DFT results

DD-PBE0 on HSE06 geometries run on monoclinic Ga2O3, F_O-Zn_Ga complex, charge +1, spin 1/2, on the Ga site with 4 O at a mean 1.84 Å and the O site with 3 Ga at a mean 1.91 Å, about C1 symmetry, nucleus: Ga with 6 O at 1.92 to 2.07 Å, 2.03 Å from the atom with the most spin (remark: the sign means little, as η is near 1) finished: CQ(⁶⁹Ga) = 11.1 MHz
r2SCAN run on amorphous mixed oxide of indium, gallium and zinc in the atomic proportions 4:1:1, In atom (with a share of the trapped electrons; neighbours O at 2.06, 2.15 and 2.15 Å; nearest metal In at 2.74 Å; 4.9 Å from the defect) at interstitial H (charge -1; as a hydroxyl; nearest metals Zn at 2.5 Å, In at 2.5 Å, In at 2.7 Å, In at 2.8 Å and In at 3.0 Å) (remark: a learned potential made the glass; metals trap two of the electrons, and in HSE06 such forms are almost never as stable as charge +1; includes a lasting rearrangement of the glass) finished: s-electron gain inside the atomic sphere vs. the same atom with no defect = 0.13